Computed values

Calculations on Li on Hf's site in monoclinic HfO2 [P21/c] (net spin 1 μB at charge -2 and 0 μB at charge -3) with HISS (remark: one charge is never the lowest (negative U); the host also self-traps holes; such barriers missed their lab check, and real ones can be far lower) yield a Marcus hole-capture barrier, q = -3 of 0.03 eV.

Calculations on an F atom (bonded to Si of the surface; F-surface Si 1.58 Å; one of 2 alike) of reacted NF3 (split into N (on Si) and 3 × F (on Si)) on clean Si(100)-p(2×2) surface with asymmetric dimers (adsorbed at a surface density of 0.85 × 10¹⁴ per cm²) with PBEsol ΔSCF on r²SCAN+rVV10 geometries (remark: other products may be lower) yield a BE(F 1s) relative to E_vac of the surface prior to adsorption (single-line experimental calibration) of 691.17 eV.

With ωB97M-V//ωB97X-D3(BJ), we obtain for the gas-phase dissociation SiI(NMe2) → Si(NMe2) + I (remark: not checked against measurements) a bond dissociation energy D_0 of 3.01 eV.

Calculations on a Ga atom (bonded to 4 O at 1.78 to 1.90 Å) in amorphous gallium zinc oxide with an atomic Ga:Zn ratio of 5:1 (quenched, defect-free, sample ID 1) with r2SCAN meta-GGA (remark: such values missed their lab check; a learned potential made the glass; the sign means little, as η is near 1) yield a ⁷¹Ga NMR quadrupolar coupling parameter C_Q of -16.3 MHz and a quadrupolar asymmetry parameter η_Q of 0.94.

With CCSD(T)//PBE0-D3(BJ), we obtain for the gas-phase reaction ZrCl3(hmds) → ZrCl3 + hmds (hmds: bis(trimethylsilyl)amido) (remark: not checked against measurements) a bond dissociation enthalpy (BDE) at 298 K of 460.4 kJ mol⁻¹.

With scalar-relativistic Hartree-Fock, we obtain for an isolated Sn⁰–Ta⁰ atom pair (lowest-energy state found, zero impact parameter, as a function of c.m. collision energy) (remark: not checked against measurements) a turning-point distance for a collision energy of 300 eV of 0.986 Å, a turning-point distance for a collision energy of 1000 eV of 0.739 Å and a turning-point distance for a collision energy of 3000 eV of 0.544 Å.

With DD-r²SCAN, we obtain for Si-site B adjacent to a vacant C site (BSi–VC) in 4H-silicon carbide (C_h–Si_k site pair, total magnetization 1 μ_B (q = 0) and 0 μ_B (q = -1)) a configuration coordinate displacement ΔQ for the 0/-1 transition of 1.78 amu^½ Å and a maximum atomic displacement between charge states 0 and -1 of 0.24 Å.

With r2SCAN meta-GGA, we obtain for carbon substituting for silicon with added hydrogen close to the interface of SiO₂ with the (0001) and (000-1) faces of 4H-SiC (distance from interface 1 0.8 Å, within 4H-SiC, (0001) Si-face in contact with SiO₂) (remark: one site in one model; the passivant doesn't stay bonded at the defect; the same calculation in HSE06 missed its lab check) a trap energy E_T − E_V for the +1/0 transition, with E_V of 4H-SiC of 0.97 eV and a trap energy E_T − E_V for the 0/-1 transition, with E_V of 4H-SiC of 1.31 eV.

Calculations on Hf-site W (WHf) in HZO [Pc] (spin state with total moment 2 μB for defect charge -2 and 1 μB for defect charge -3) with r2SCAN meta-GGA (remark: one charge is never the lowest (negative U); the host also self-traps holes; such values missed their lab check) yield a photoluminescence linewidth at 0 K for recombination of a valence-band hole with the defect in charge state -3 of 0.40 eV.

With RPBE//rev-vdW-DF2, we obtain for the dissociation of adsorbed NHNH into adsorbed NHN and H on Ir(111) (remark: not checked against measurements) an energy of reaction with all species adsorbed separately of -0.11 eV.

Calculations on the reaction RuCp2 → C10H9Ru* + H* (by C-H scission; RuCp2 = bis(cyclopentadienyl)ruthenium) on bare Mo(110) (1.12 nm² cell) with rev-vdW-DF2//r²SCAN+rVV10 (remark: not checked against measurements) yield an E(adsorbed products) − E(separated reactants) of -3.92 eV.

With LAK + Landauer transport, we obtain for the asymmetric 61.9° grain boundary (1 -5 5)/(-7 -1 1) (Σ17) in CsCl-type OsAl (remark: the same calculation in r2SCAN missed its lab check on pure metals' clean boundaries; a form of nearly equal energy has another resistance) a specific resistance of 2.05 fΩ m², a mean electron reflection probability for incidence from the (1 5̄ 5) grain of 73.6 %, a mean electron reflection probability for incidence from the (7̄ 1̄ 1) grain of 71.9 % and a Landauer conductance divided by cross-sectional area of 0.3552 ×10¹⁵ S/m².

Calculations on the dissociation of adsorbed CH₃CH(CH₃)CH₃ into adsorbed CH₃C(CH₃)CH₃ and H on Ru(101̄1) with optB88-vdW//rev-vdW-DF2 (remark: not checked against measurements) yield an energy of reaction with all species adsorbed separately of 0.03 eV.

With r²SCAN-D4//ωB97X-D3(BJ), we obtain for the gas-phase dissociative ionization e⁻ + B(allyl)Cl2 → B(allyl)Cl + Cl⁺ + 2 e⁻ (remark: not checked against measurements) an E_th (thermochemical, 0 K) of 17.35 eV.

With BEEF-vdW on rescaled rev-vdW-DF2 geometries, we obtain for substitutional Zr at the Mo site 5.0 Å below the Si-terminated (112) surface of tetragonal MoSi₂ (remark: the same calculation in rev-vdW-DF2 missed its lab check on pure metals) a ΔE_sub (Zr from Zr(s), Mo to Mo(s)) of 1.21 eV.

With r2SCAN meta-GGA, we obtain for Ce-doped m-Hf₀.₅Zr₀.₅O₂ (P21/c), 6.25 cat% Ce (+2% biaxial strain relative to the polar phase's (001) plane, lowest-energy orientation for this phase, one Hf₁₅Zr₁₅Ce₂O₆₄ SQS cell) (remark: not checked against measurements) a shortest axis of the pseudocubic unit cell of 5.174 Å, an intermediate pseudocubic lattice parameter of 5.180 Å and a long-axis lattice parameter of the pseudocubic cell of 5.392 Å.